Computed values

* Ti3GaC in Cmcm: r2SCAN length of lattice vector a 3.133 Å, cell parameter along the b axis 10.67 Å, c 8.402 Å, crystallographic density Dx 5.327 g/cm3, average nearest-neighbour interatomic distance 2.231 Å, average distance from C to its 6 nearest neighbors 2.118 Å
* ZrMoS4 in Pm: HSE06+D3(BJ) min. optical phonon freq. at Γ (imag. as negative) 121.6 1/cm
* La4AlPt3Ge4 in C2: PET-OMAD-S (machine-learned potential) heat of formation -1.02 eV/atom
* TaRhNiAu in I-4m2: HSE12s (remark: without LO-TO splitting) highest-frequency Γ mode without LO–TO splitting 207 1/cm
* NaMoAl2F6 in Fm-3m: HISS (remark: without LO-TO splitting) highest-frequency Γ mode without LO–TO splitting 554 1/cm
* Zr3S3Se2Te in P3m1: r2SCAN+rVV10 density of states within about 0.2 eV of the Fermi energy 0.192 states/eV per atom
* IrCu8 in I4/mmm, +0.75% uniaxial strain along [110]: r2SCAN mean strain normal to the load axis -0.319 %
* Mg4Cl3FAt4 in I-42m: PET-MAD-S 1.6+D3(BJ) (machine-learned potential) min. optical phonon freq. at Γ (imag. as negative) -103.1 1/cm
* SiGe9 in I-4m2: PBEsol (remark: without LO-TO splitting) highest-frequency Γ mode without LO–TO splitting 388 1/cm
* W2MoRu in Fm-3m: PET-OMAD-S (machine-learned potential) G_Hill 77.71 GPa, E_Hill 214.3 GPa, C11 353.5 GPa, C12 264.6 GPa, C44 113.0 GPa, ν_VRH 0.379
* Co2AlGe2 in P-3m1, (0001) biaxial strain, ε = -1%: PET-OMat-S (machine-learned potential) (remark: without LO-TO splitting) highest-frequency Γ mode without LO–TO splitting 355 1/cm
* RaBaSe2 in R-3m: HISS calculated smallest direct gap 3.371 eV
* NbV2 in Fd-3m: HSE06 min. optical phonon freq. at Γ (imag. as negative) 179.3 1/cm
* Ba2LuPO6 in Fm-3m, (001) biaxial strain, ε = -0.8%: HSE06 calculated smallest direct gap 6.269 eV, total energy per atom referenced to zero strain 1.654 meV per atom, avg. in-plane stress (+ = tension) -2.678 GPa
* NiAs-type ScTe in P6_3/mmc, biaxially strained by +2% in the (11-20) plane, cell otherwise fixed: HSE06 min. optical phonon freq. at Γ (imag. as negative) 113.2 1/cm
* K2SnBr4 in C2/m: rev-vdW-DF2 (remark: doubtful: it relaxed to a cell whose proportions differ from the given one's by over 8%) electron effective mass 0.58 m₀